DFT results

NbN [Fm-3m] by DFT (PBEsol) => unit-cell parameter a 4.371 Å, density 8.504 g cm⁻³, average nearest-neighbour interatomic distance 2.185 Å; vs expt.: a = 4.389 Å (rocksalt), density 8.36 g/cm³ (cubic, theoretical (X-ray) density)